Within r2SCAN+rVV10, C12H8F2N2 (space group P2_1/c, #14) is found to have a bulk modulus K of 13 GPa.